Computed values

ωB97X-D3(BJ) gives gaseous TaOCl3⁻ (doublet, anion of: trichlorooxotantalum) a Ta partial atomic charge (Hirshfeld) of 0.44 e, an O partial atomic charge (Hirshfeld) of -0.46 e, a least positive Hirshfeld charge at a single Cl center of -0.34 e, a maximum Hirshfeld atomic charge q_max(Cl) of -0.29 e, an integrated spin density on the Ta atom (Hirshfeld partitioning) of 0.81 and an integrated spin density on the O atom (Hirshfeld partitioning) of -0.01.

ωB97X-D3(BJ) gives gaseous Ta(NtBu)H (name: (tert-butylimido)hydridotantalum) (remark: a ground state's spin is unsure; lacks the spin-orbit correction) a Ta partial atomic charge (Hirshfeld) of 0.37 e, a sum of Hirshfeld atomic charges over the N-t-Bu ligand of -0.22 e and a partial charge (Hirshfeld) of the lone H on central Ta of -0.15 e.

ωB97X-D3(BJ) predicts that gaseous TaF4(OiPr)⁺ (doublet, cation of: tetrafluoro(isopropoxo)tantalum) has a Ta partial atomic charge (Hirshfeld) of 1.13 e, a least positive Hirshfeld charge at a single F center of -0.16 e, a maximum Hirshfeld atomic charge q_max(F) of -0.15 e, a sum of Hirshfeld atomic charges over the isopropoxido ligand of 0.47 e, an integrated spin density on the Ta atom (Hirshfeld partitioning) of 0.02 and a minimum F atomic spin population (Hirshfeld) of 0.00.

ωB97X-D3(BJ) predicts that gaseous TaO (name: tantalum monoxide) has a Ta partial atomic charge (Hirshfeld) of 0.37 e, an O partial atomic charge (Hirshfeld) of -0.37 e, an integrated spin density on the Ta atom (Hirshfeld partitioning) of 1.02 and an integrated spin density on the O atom (Hirshfeld partitioning) of -0.03.

ωB97X-D3(BJ) gives gaseous Ta(OMe) (name: methoxotantalum) a Ta partial atomic charge (Hirshfeld) of 0.07 e, a q_Hirshfeld(OMe) of -0.07 e, an integrated spin density on the Ta atom (Hirshfeld partitioning) of 2.00 and a Hirshfeld α − β electron population of the CH3O fragment of 0.00.

ωB97X-D3(BJ) gives gaseous TaClBr4 (name: tetrabromochlorotantalum) a Ta partial atomic charge (Hirshfeld) of 0.50 e, a Cl partial atomic charge (Hirshfeld) of -0.15 e, a least positive Hirshfeld charge at a single Br center of -0.14 e and a maximum Hirshfeld atomic charge q_max(Br) of -0.07 e.

ωB97X-D3(BJ) gives gaseous TaCl5(SMe2)⁻ (doublet, anion of: pentachloro(dimethyl sulfide)tantalum) a Ta partial atomic charge (Hirshfeld) of 0.35 e, a least positive Hirshfeld charge at a single Cl center of -0.33 e, a maximum Hirshfeld atomic charge q_max(Cl) of -0.25 e, a Hirshfeld charge on the dimethyl sulfide ligand of 0.10 e, an integrated spin density on the Ta atom (Hirshfeld partitioning) of 0.75 and a minimum Cl atomic spin population (Hirshfeld) of 0.00.

ωB97X-D3(BJ) gives gaseous Ta(NH2)3⁺ (doublet, cation of: triamidotantalum) a Ta partial atomic charge (Hirshfeld) of 0.88 e, a stockholder (Hirshfeld) charge on each amido group of 0.04 e, an integrated spin density on the Ta atom (Hirshfeld partitioning) of 0.99 and a ρ_spin(Hirshfeld) per NH₂ ligand of 0.00.

ωB97X-D3(BJ) gives gaseous TaCl4(NEt2)⁺ (doublet, cation of: tetrachloro(diethylamido)tantalum) (remark: the ion is at best metastable) a Ta partial atomic charge (Hirshfeld) of 0.66 e, a least positive Hirshfeld charge at a single Cl center of -0.07 e, a maximum Hirshfeld atomic charge q_max(Cl) of 0.00 e, a diethylamido (NEt2) Hirshfeld group charge of 0.48 e, an integrated spin density on the Ta atom (Hirshfeld partitioning) of -0.01 and a minimum Cl atomic spin population (Hirshfeld) of 0.00.

ωB97X-D3(BJ) gives gaseous TaF3(OH)⁻ (singlet, anion of: trifluoro(hydroxo)tantalum) a Ta partial atomic charge (Hirshfeld) of 0.21 e, a least positive Hirshfeld charge at a single F center of -0.32 e, a maximum Hirshfeld atomic charge q_max(F) of -0.30 e and a Hirshfeld charge on the OH ligand of -0.27 e.

ωB97X-D3(BJ) gives gaseous Ta(NtBu)H2⁻ (triplet, anion of: (tert-butylimido)dihydridotantalum) (remark: a ground state's spin is unsure) a Ta partial atomic charge (Hirshfeld) of 0.06 e, a sum of Hirshfeld atomic charges over the N-t-Bu ligand of -0.55 e, a Hirshfeld atomic charge of each terminal H bound to the Ta centre of -0.25 e, an integrated spin density on the Ta atom (Hirshfeld partitioning) of 1.91, a Hirshfeld spin population on the NtBu ligand of 0.01 and a Hirshfeld spin population on each terminal H atom bonded to the central Ta of 0.04.

ωB97X-D3(BJ) gives gaseous Ta(NEt)Br3 (name: tribromo(ethylimido)tantalum) a Ta partial atomic charge (Hirshfeld) of 0.55 e, a Hirshfeld charge on the ethylimido ligand of -0.17 e and a Hirshfeld charge q(Br) per atom of -0.13 e.